Task: estimate the DFT-PBE result for FeMo (space group Pm-3m, No. 221) (1/1 SL).
Answer: density of states within about 0.4 eV of the Fermi level 1.069 states/eV per atom, spin polarisation near the Fermi level 35.29 %, largest spin moment on one atom 1.934 μB, Drude plasma energy (mean over directions) 5.781 eV and resistivity times mean free path, ρλ (mean over directions) 7.647 10⁻¹⁶ Ω m²

Task: estimate the DFT-r2SCAN result for Li2Al3Ag3 (space group Pmmn, No. 59) (2/2 SL).
Answer: density of states within about 0.4 eV of the Fermi level 0.269 states/eV per atom

Task: estimate the DFT-PBEsol result for bcc vanadium.
Answer: density of states within about 0.4 eV of the Fermi level 1.570 states/eV per atom, Drude plasma energy (mean over directions) 8.436 eV and resistivity times mean free path, ρλ (mean over directions) 3.366 10⁻¹⁶ Ω m²
In experiments on it, the plasma energy is 4.92 eV (from infrared Drude fit, optical).

Task: estimate the r2SCAN+rVV10 result for NbWMo2C2Si2 (space group P3m1, No. 156) (1/1 SL).
Answer: density of states within about 0.4 eV of the Fermi level 0.499 states/eV per atom

Task: estimate the PBE+SOC result for MoSiC2 (space group P6_3mc, No. 186).
Answer: density of states within about 0.4 eV of the Fermi level 0.457 states/eV per atom

Task: estimate the DFT-PBE result for CoNiSi2Ge2 (space group R-3m, No. 166) (2/2 SL).
Answer: density of states within about 0.4 eV of the Fermi level 0.246 states/eV per atom

Q: What does WC give for cubic Laves phase SrPt2 (remark: doubtful)?
A: The density of states within about 0.4 eV of the Fermi level is 0.560 states/eV per atom.

Task: estimate the DFT-PBE result for PdAuSn4Bi4 (space group C2, No. 5) (1/1 SL).
Answer: density of states within about 0.4 eV of the Fermi level 0.484 states/eV per atom

Q: What does PBE+SOC give for NbWMo6 (space group Pmmm, No. 47) (2/2 SL)?
A: The density of states within about 0.4 eV of the Fermi level is 0.548 states/eV per atom.

Task: estimate the BLYP result for antiperovskite Cu3PdN.
Answer: density of states within about 0.4 eV of the Fermi level 0.135 states/eV per atom

Q: What does MS2 give for Mg2AuAgZnCd (space group P-6m2) (1 + 1 superlattice)?
A: The density of states within about 0.4 eV of the Fermi level is 0.271 states/eV per atom.

Task: estimate the DFT-PBEsol result for In3AsSb2 (space group P3m1).
Answer: density of states within about 0.4 eV of the Fermi level 0.060 states/eV per atom

Task: estimate the DFT-PBE result for ZrNbCN (space group Pmm2, No. 25) (4/4 SL).
Answer: density of states within about 0.4 eV of the Fermi level 0.388 states/eV per atom

Task: estimate the DFT-PBE result for IrPt (space group P-6m2, No. 187) (3/3 SL).
Answer: density of states within about 0.4 eV of the Fermi level 1.461 states/eV per atom

Q: What does DFT-PBE give for ordered CdTe0.5Se0.5 (space group P4/mmm, No. 123) (3/3 SL) (remark: doubtful)?
A: The density of states within about 0.4 eV of the Fermi level is 0.273 states/eV per atom.

Q: What does PW91 give for Ta2MoWN4 (space group P-6m2, No. 187) (1/1 SL)?
A: The density of states within about 0.4 eV of the Fermi level is 0.422 states/eV per atom.

Task: estimate the DFT (LDA) result for TaVNb2N4 (space group Pmm2, No. 25) (2/2 SL).
Answer: density of states within about 0.4 eV of the Fermi level 0.149 states/eV per atom

Task: estimate the AM05 result for Hf2Zr2H7O (space group Pm, No. 6) (2/2 SL) (remark: doubtful).
Answer: density of states within about 0.4 eV of the Fermi level 0.287 states/eV per atom

Task: estimate the DFT-PBE result for Ti2SiPb (space group Pmmm, No. 47) (remark: doubtful: the cell's symmetry or starting geometry may have kept it from a lower structure).
Answer: density of states within about 0.4 eV of the Fermi level 0.753 states/eV per atom

Q: What does DFT (LDA) give for NiSn (space group P6_3/mmc, No. 194)?
A: The density of states within about 0.4 eV of the Fermi level is 0.515 states/eV per atom.

Task: estimate the DFT-r2SCAN result for rock-salt CdTe (space group Fm-3m) (remark: doubtful).
Answer: density of states within about 0.4 eV of the Fermi level 0.282 states/eV per atom

Task: estimate the WC result for MoWRe6 (space group P-6m2) (1 + 1 superlattice).
Answer: density of states within about 0.4 eV of the Fermi level 0.979 states/eV per atom

Task: estimate the revPBE result for ordered PdGe0.5Si0.5 (space group Pmc2_1, No. 26).
Answer: density of states within about 0.4 eV of the Fermi level 0.267 states/eV per atom

Q: What does DFT-PBEsol give for TaSiC2 (space group I-42d)?
A: The density of states within about 0.4 eV of the Fermi level is 0.465 states/eV per atom.

Q: What does revPBE+D3(BJ) give for Ge4S4Se3Te (space group P3m1)?
A: The density of states within about 0.4 eV of the Fermi level is 0.290 states/eV per atom.

Q: What does DFT-PBE give for TaNbW2Ge2Si6 (space group Pm) (1 + 1 superlattice)?
A: The density of states within about 0.4 eV of the Fermi level is 0.254 states/eV per atom.

Q: What does DFT-r2SCAN give for Cd2Sn2SSe2Te (space group Pmm2, No. 25) (4/4 SL)?
A: The density of states within about 0.4 eV of the Fermi level is 0.101 states/eV per atom.

Q: What does revTPSS give for YAgSn (space group P6_3mc, No. 186)?
A: The density of states within about 0.4 eV of the Fermi level is 0.211 states/eV per atom.

Task: estimate the DFT-PBEsol result for PdNiGeSi (space group Pm, No. 6).
Answer: density of states within about 0.4 eV of the Fermi level 0.279 states/eV per atom

Q: What does AM05 give for ZrSeTe (space group C2/m, No. 12)?
A: The density of states within about 0.4 eV of the Fermi level is 0.255 states/eV per atom.

Q: What does MS2 give for Zr2HfTaGe4 (space group Pmmm) (1 + 1 superlattice)?
A: The density of states within about 0.4 eV of the Fermi level is 0.458 states/eV per atom.

Q: What does DFT-PBE give for WMoCo3Ni3 (space group P-6m2, No. 187) (1/1 SL)?
A: The density of states within about 0.4 eV of the Fermi level is 0.944 states/eV per atom.